First-principles data

We ran r2SCAN+rVV10 on pentanenitrile adsorbed on bare Mo(110) slab (lateral cell area: 1.12 nm²) and found that its d_min(N_molecule–Mo_surface) is 2.03 Å, its d_min(C_molecule–Mo_surface) is 2.18 Å, its maximum C-N bond strain in the molecule on adsorption is 19 % and its sum of the Bader net atomic charges over the adsorbed molecule is -1.39 e.
When the reaction Ta(CH3O)* → Ta* + CH3O* on Al-terminated Al3Ta(110) is calculated with optB88-vdW//rev-vdW-DF2 (remark: the same calculation in rev-vdW-DF2 missed its lab check), the transition-state energy relative to the adsorbed reactant is 0.96 eV.
When a (111) MgO/BeO superlattice in the rock-salt structure (repeat unit of 4 then 2 cation planes, zero applied stress, P1 symmetry, axes a ≤ b ≤ c of the pseudocubic cell) is calculated with r2SCAN+rVV10 (remark: not checked against measurements; the rock-salt cell is partly reconstructed; functionals give different space groups), the mean Mg polar displacement ⟨ua⟩ is 0.005 Å, the b component of the average Mg polar displacement is 0.092 Å, the site-averaged Mg polar displacement δc is 0.005 Å and the point-charge polarization with formal ionic charges is 42.9 μC/cm².
When one N atom on free-standing monolayer h-BN with a single B vacancy (where it lands) is calculated with HSE06-D3(BJ) on r2SCAN+rVV10 geometries, the calculated Γ-point energy gap Eg in a supercell with 71 sheet atoms is 4.47 eV.
When the aqueous conversion of [Mn(C2H7NO)(H2O)4]²⁺ (octahedral, sextet, ligand bound by 1 alcohol OH and 1 amine N, protonated at coordinated alcohol O) to [Mn(C2H7NO)(H2O)5]²⁺ (octahedral, sextet, ligand bound by 1 amine N, protonated at alcohol O) (balanced by liquid water; ligand, in any protonation state: ethanolamine) is calculated with LC-ωPBE-D3(BJ)/SMD//B3LYP-D4 with no outer waters (remark: not checked against measurements), the Gibbs energy change under standard-state conditions at 25 °C is 20.6 kJ/mol.
When gaseous SiI3OCH3 (10 Pa in a N2 background of 100 Pa) is calculated with unimolecular rate theory on ωB97M(2)//PBE0-D3(BJ) (remark: the same calculation in ωB97M-V missed its lab check on main-group rates), the upper-limit log10 k_tot (k_tot in s⁻¹), single-step unimolecular dissociation, all channels, 100 °C is -24.4, the upper-limit log10 k_tot (k_tot in s⁻¹), single-step unimolecular dissociation, all channels, 200 °C is -15.6, the upper-limit log10 k_tot (k_tot in s⁻¹), single-step unimolecular dissociation, all channels, 300 °C is -9.9, the upper-limit log10 k_tot (k_tot in s⁻¹), single-step unimolecular dissociation, all channels, 400 °C is -5.9 and the T(k_tot,upper = 0.01 s⁻¹) for one-step unimolecular decomposition is 540 °C.
We ran r2SCAN on r2SCAN+rVV10 geometries on one CO molecule in organosilicate glass (SiCOH) with one methyl group to three Si (modelled as Si30C10O55H30) (remark: not checked against measurements; the glass is a bond-switching model; in some cells the gas only turns or shifts at the saddle, or the top is approximate, as no saddle converged, or a lower site may be missing, or a lower path may be missing) and found that its median diffusion barrier over 5 cells (highest point on the lowest-barrier path through the glass, relative to the lowest-energy site) is 0.72 eV.
When an O vacancy near the a-HfO2/monolayer-WS2 interface (2.1 Å deep in the a-HfO2 layer measured from interface 1, bonded to 3 Hf) is calculated with HSE06+D3(BJ) (remark: one site in one model), the total spin magnetisation in charge state +2 is 0.00 μ_B and the R_min(Hf-Hf) across the vacancy (charge +2) is 3.28 Å.
We ran r2SCAN+rVV10 on m-phase HfO2 (P21/c) containing yttrium at 6.25% and tantalum at 6.25% of all cations (Hf28Y2Ta2O64 SQS supercell, one configuration, matched to the polar phase's (001) plane at 0% biaxial strain, own lowest-energy orientation) and found that its cell angle beta is 98.6 °, its average volume per cation is 34.19 Å^3 and its mean of the two in-plane normal stresses (positive in tension) is -0.7 GPa.
When an O atom (bonded to 3 In and 1 Zn; 2.79 Å from the defect) at an O vacancy (charge 0; the missing O was bonded to 3 In and 1 Zn; nearest metals Zn at 1.6 Å, In at 2.0 Å, In at 2.2 Å, In at 2.4 Å and In at 3.6 Å) in amorphous oxide with a metal composition of In:Ga:Zn = 5:1:3 is calculated with r²SCAN (remark: such values missed their lab check; a learned potential made the glass; it may ionize in a larger cell), the ¹⁷O quadrupolar coupling constant C_Q is -1.80 MHz and the ηQ is 0.87.
When the etch step (*O)3SiF + HBr(g) → (*O)2SiBrF + *OH (HBr breaking the Si-O back bond) on a-SiO2 with 4.1 surface OH sites per nm² (site: Si, initial bonds: F 1.56 Å, O 1.61 Å, O 1.62 Å, O 1.63 Å, bond broken: 1.63 Å, cell area: 1.45 nm²) is calculated with rev-vdW-DF2//r2SCAN+rVV10 (remark: not checked against measurements; one patch of a glass that a learned potential made; one site of one small amorphous model; the surface is metastable, as it has a lower form), the pre-reaction adsorption energy (negative = favorable) is -0.52 eV, the relative energy of the product (separated reactants = 0) is -0.86 eV and the reaction energy from separated reactants to product at the most favorable site found is -0.92 eV.
We ran ωB97X-D3(BJ) on gaseous AlCl2(NMe3) (name: dichloro(trimethylamine)aluminium) and found that its r(Al-Cl) (center to ligand) is 2.149 Å, its d(Al–N) is 2.046 Å, its θ_Cl-Al-Cl is 112 ° and its θ(Cl–Al–N) is 100 °.
When the etch step (*Si)2(*SiCl)Si• + CHF3(g) → (*Si)2(*SiCl)SiF + CHF2(g) (the dangling bond taking F from CHF3) on silicon (100) surface in the 2×1 reconstruction with one chlorine atom at each end of every dimer (periodic slab with a lateral area of 1.18 nm²) is calculated with r2SCAN+rVV10 (remark: this method missed its lab check on barriers; semilocal DFT tends to lower or remove radicals' barriers), the ΔE‡ relative to the adsorbed reactants is 0.91 eV, the transition-state energy relative to the separated reactants is 0.71 eV, the Ea,rev (from adsorbed products) is 1.18 eV and the effective barrier (largest energy rise from an earlier to a later state along the pathway, including desorption) is 0.91 eV.
When an isolated neutral Pd–Ag atom pair (vs. Ecm, classical scattering on the repulsive part of V(r), lowest state found) is calculated with scalar-relativistic ωB97M-V (remark: not checked against measurements), the momentum-transfer cross section at 100 eV is 5.13 Å², the momentum-transfer cross section at 300 eV is 3.28 Å², the momentum-transfer cross section at 1000 eV is 1.86 Å² and the momentum-transfer cross section at 3000 eV is 1.03 Å².
When the gas-phase dissociative ionization e⁻ + VEtCl3 → VEtCl2⁺ + Cl + 2 e⁻ is calculated with ωB97M-V//ωB97X-D3(BJ) (remark: not checked against measurements), the thermochemical reaction threshold ΔE(0 K) is 11.52 eV.
When the MgCl + H⁺ + 2e⁻ channel in the electron ionization of gas-phase MgHCl is calculated with r2SCAN-D4//ωB97X-D3(BJ) (remark: not checked against measurements), the thermochemical reaction threshold ΔE(0 K) is 16.42 eV.